First-principles data

| Compound | Functional | Remark | Heat of reaction, ΔH, at 298 K [kJ/mol] | Reaction entropy change, ΔSr, at 298 K and 1 bar [J/(mol K)] |
|---|---|---|---|---|
| gas-phase reaction CHCCHCO → CHCCH + CO | PBE0-D3(BJ) | not checked against measurements | 241.1 | 190 |